With r²SCAN+rVV10 on rev-vdW-DF2 geometries, we obtain for an ordered monolayer of the aminosilane C22H49NSi (O-H* + R-SiMe2(NMe2) → O-SiMe2R* + HNMe2, R = octadecyl) on hydroxylated α-quartz SiO₂(0001) (9.7 geminal silanols/nm²) (remark: not checked against measurements; a small difference, which magnifies errors) a differential reaction energy per molecule from 2.44 to 3.25 molecules/nm² (negative = favorable) of -1.0 eV.